compound  symmetry  theory  remark  energy of formation [eV per atom]
NaAcPb2S4  I4/mmm, tetragonal  r2SCAN+rVV10  -  -1.45
Hf3SSe5  R3, rhombohedral  r2SCAN+D3(BJ)  -  -1.61
YNbS4  C2/c  LDA  doubtful: it includes the strain energy of another functional's geometry  -1.44
ordered WGe0.25Si1.75  P4mm, tetragonal  r2SCAN  -  -0.25